Simulation summary

1. a-InGaZnO4 (cooling rate 270 K/ps), In atom (bonded to 6 O; 3.47 Å from the defect) at interstitial H (charge +1; as a hydroxyl; nearest metals Ga at 2.3 Å, Zn at 2.5 Å, Zn at 2.7 Å, In at 2.8 Å and In at 3.5 Å): HSE06 on r2SCAN geometries (remark: such values missed their lab check, which had only other elements; a learned potential made the glass; includes a lasting rearrangement of the glass) ¹¹⁵In NMR quadrupolar coupling parameter C_Q 213 MHz